We ran optB86b-vdW on CuTe2Cl (Cmce) and found that its heat of formation is -0.30 eV/atom. We ran r2SCAN+rVV10 on TeO (P2_1) and found that its crystallographic density D_x is 5.45 g cm⁻³, its decomposition energy (negative if stable) is 73 meV atom⁻¹ and its cohesive energy (E_coh) is 3.44 eV/atom. In experiments on TeO (amorphous), the density is 5.68 g/cm³. When Li6SbN(201) surface (Cmme) is calculated with r2SCAN+rVV10, the surface energy σ is 0.42 J/m^2. When Sr2C3 (C2/m) is calculated with r2SCAN+rVV10, the volume per atom is 17.2 Å^3/atom.